Simulation summary

r2SCAN meta-GGA predicts that interstitial C at the Σ9 (221)[1-10] symmetric tilt grain boundary in fluorite CoSi2 (most favorable segregation site, 1 solute per 1.27 nm²) has a shortest C-Si distance from the solute of 1.83 Å, a shortest C-Co distance from the solute of 1.89 Å, a Bader charge of the C solute of -2.35 e and a Voronoi volume of the C solute of 12.0 Å³.